DFT results

- substitutional Au on the Pd site in amorphous Pd$_{78}$Cu$_{6}$Si$_{16}$, mean over sites: DFT-r2SCAN (remark: not checked against measurements; a learned potential made the glass; some hops end in hardly any well; sites were chosen for an easy hop of the host's atom) E$_{m}$ into a neighbouring V_Pd 0.25 eV